Calculated properties

With r²SCAN, we obtain for Pd5Mn2As in Pbam a worst-axis ρ_0λ of 27.3 ×10⁻¹⁶ Ω m².
With r²SCAN+U, we obtain for CrSr2NaF8 in P21/c a density of states effective mass for electrons of 8.7 m0, a CB effective density of states at room temperature of 6.5e+20 per cm³, a gap to the next-higher conduction band in the same spin channel of 0.00 eV, a ΔE from CBM to opposite-spin CBM of 0.86 eV, a density of states effective mass of holes of 20 m0 and an effective DOS N_v (T = 300 K) of 2.3e+21 per cm³.
Calculations on MnBa3Sb2O9 in C2/c with r²SCAN+U yield an occupation n_5p per Sb atom of 1.1, a Sb 5p-band center vs. VBM (occupied states) of -5.53 eV, an occupation n_2p per O atom of 5.2 and an O 2p-band center vs. VBM (occupied states) of -3.22 eV.
Calculations on Mo3Ta4Ti4 in C2/m with r²SCAN yield an energy width ΔE of the hyperbolic window of 0.00 eV and an average interband dielectric loss factor ε″ over the 800–2500 nm band of 56.
With r²SCAN+rVV10, we obtain for C4H18Ca2Cl4O8 in P21/c an average net Bader charge per Ca atom of 1.65 e, an average net Bader charge per H atom of 0.42 e, an average net Bader charge per C atom of 0.49 e, an average net Bader charge per O atom of -1.22 e and an average net Bader charge per Cl atom of -0.77 e.
With r²SCAN, we obtain for GaRhNiNb in I-4m2 a magnetic moment of 0.26 μ_B/atom.
With r²SCAN, we obtain for CuSrSi2 in Pnma a reflectance (λ = 450 nm) of 41 %, a reflectance (λ = 550 nm) of 42 %, a reflectance (λ = 633 nm) of 43 % and a reflectance (λ = 650 nm) of 43 %.
With r²SCAN+rVV10, we obtain for O2SbCl2F6 in P-1 an E_f of -1.54 eV atom⁻¹.
Calculations on NbRhPd2 in I4/mmm with r²SCAN yield a volume of 15.0 Å³ per atom.
With r²SCAN, we obtain for AuFr in Cmcm a V_zz at the Fr nucleus of -9.30 ×10²¹ V/m² and a η_Q(Fr) of 0.52.
Calculations on Al2Ag3La in Cmcm with r²SCAN yield a calculated bandgap of 0.00 eV.
Calculations on NbY3O7 in P-1 with r²SCAN yield a C11 of 295 GPa, a C12 of 114 GPa, a C13 of 118 GPa, a C22 of 249 GPa, a C23 of 96.1 GPa and a C33 of 293 GPa.
Calculations on Zn3AuTi4 in Pmma with r²SCAN yield a DOS(E_F) of 0.49 per eV per atom.
With r²SCAN+rVV10, we obtain for Pb2KCl6 in P42/mnm a DOS(E_F) of 0.28 per eV per atom.
Calculations on In2ZnSeS3 in P2/m with HSE06 yield a calculated bandgap of 2.14 eV.
With r²SCAN+rVV10, we obtain for BaK3Rb2Br6 in C2/m an avg. Bader vol. (Rb) of 29.6 Å³, an avg. Bader vol. (K) of 22.3 Å³, an avg. Bader vol. (Ba) of 34.9 Å³ and an avg. Bader vol. (Br) of 47.5 Å³.